DFT results

Q: What does PBEsol give for MnFeCo4Ni2 (P3m1) (+2% biaxial strain in the (0001) plane)?
A: The magnetic moment is 1.09 μB/atom.

Q: What does LDA give for HfSi3O8 (P2) (remark: doubtful)?
A: The harmonic mean of the directional hole effective masses is 2.056 m0.

Experiment gives ZnTe (F-43m) a bulk modulus of 50.9 GPa.
Task: estimate the PBEsol result for ZnTe.
Answer: bulk modulus B0 51 GPa

Task: estimate the vdW-DF-cx result for ordered W0.5Mo0.5O3 (P4/n).
Answer: heat of formation -2.13 eV/atom

Task: estimate the PBE result for YbMg2SbBi (P3m1) (remark: without LO-TO splitting).
Answer: top zone-centre optical mode 224 cm⁻¹

Task: estimate the PBEsol result for Ta2CoAl (Pmmm) (remark: doubtful).
Answer: avg. Fermi velocity vF 3.158 10⁵ m/s

Task: estimate the r2SCAN result for NbTiSe4 (Pmn2_1) (remark: doubtful: the cells may differ in a second way, such as a distortion that only some of them made, so their differences needn't come from the stated change).
Answer: lattice constant b 13.01 Å and lattice constant c 5.810 Å

Task: estimate the HSE06@PBE result for BaAg2S2 (P-3m1) ((10-10) biaxial strain, ε = +1.5%).
Answer: calculated minimum direct band gap 1.895 eV

Task: estimate the PBEsol result for Ge2Bi2Te5 (Cm) ((010) biaxial strain, ε = +1%) (remark: doubtful: the gap is so narrow that the bands may be inverted).
Answer: electron effective mass 0.16 m0

Task: estimate the MACE-MPA-0 (machine-learned potential) result for ReTcB4 (C2/m).
Answer: wavenumber of the lowest-lying optical phonon at the Brillouin zone centre (negative if imaginary) 121.7 cm⁻¹

Task: estimate the PBE+U result for CoZn2Ta2O8 (C2/c).
Answer: max. atomic spin moment ms 2.740 Bohr magnetons

Q: What does PBE give for TiMn4Al8 (I4/mmm) (+2.25% shear deformation between [110] and [001])?
A: The electronic density of states near the Fermi level (within about 0.4 eV) is 0.741 states/eV per atom, the strain energy per atom is 1.665 meV/atom and the shearing stress is 1.690 GPa.

Task: estimate the PBEsol result for cubic CsPbBr3 (Pm-3m) (-1.5% uniaxial strain along [110]).
Answer: calculated minimum direct band gap 1.307 eV

Task: estimate the PBEsol result for LiFe6Ga4 (R-3m) ((0001) biaxial strain, ε = -4.5%).
Answer: lattice constant a 4.765 Å, lattice constant c 19.78 Å, theoretical density 7.953 g/cm³, avg. NN distance rNN 2.389 Å, shortest bond length from Fe to its first coordination sphere 2.334 Å and longest Fe bond length in the first coordination shell 2.740 Å

Q: What does PBEsol+D3(BJ) give for a freestanding sheet of As (remark: doubtful: it relaxed to a cell whose proportions differ from the given one's by over 8%)?
A: The electronic density of states near the Fermi level (within about 0.4 eV) is 0.102 states/eV per atom.

Task: estimate the r2SCAN result for Na2TaNbO6 (R3) (+3% biaxial strain in the (0001) plane).
Answer: strain energy per atom 16.96 meV/atom and average in-plane normal stress (+ tensile, − compressive) 7.102 GPa

Task: estimate the WC result for SnHfSi2O8 (P2/m) (Pm order with 67% unlike pairs) (remark: doubtful: it includes the strain energy of another functional's geometry).
Answer: total energy with respect to the Pm configuration with 22% unlike-atom pairs 3.557 meV/atom

Q: What does PBE give for In3AlSb3As (Pmmm) (under uniaxial strain of -0.8% in the [100] direction)?
A: The lattice constant a is 4.017 Å, the lattice constant b is 5.878 Å, the lattice constant c is 8.932 Å, the theoretical density is 6.392 g/cm³, the avg. NN distance rNN is 2.866 Å and the shortest bond length from Al to its first coordination sphere is 2.840 Å.

Task: estimate the PBEsol result for LaBiScAlO6 (P42/m).
Answer: mean atomic volume 11.8 Å3/atom

Q: What does r2SCAN give for TiCrP (P-62m)?
A: The electronic density of states near the Fermi level (within about 0.2 eV) is 0.489 states/eV per atom.

Task: estimate the PBEsol result for BaSrHf2O6 (P4/mmm).
Answer: Voigt–Reuss–Hill shear modulus 106.3 GPa, Hill Young's modulus EH 265.0 GPa, C11 360.1 GPa, C12 82.83 GPa and C13 80.59 GPa

Q: What does MACE-MPA-0 (machine-learned potential) give for Mn2PCl (P4mm) (remark: doubtful: it includes the strain energy of another functional's geometry)?
A: The heat of formation is -0.18 eV/atom.

Task: estimate the PBEsol result for ErNbMo4 (F-43m).
Answer: mean atomic volume 17.7 Å3/atom

Q: What does r2SCAN give for ordered Hf0.75Zr0.25O2 (Cmmm) (external pressure of 15 GPa)?
A: The lattice constant a is 7.022 Å, the lattice constant b is 9.931 Å, the lattice constant c is 3.511 Å, the theoretical density is 10.24 g/cm³, the avg. NN distance rNN is 2.145 Å and the shortest bond length from Hf to its first coordination sphere is 2.141 Å.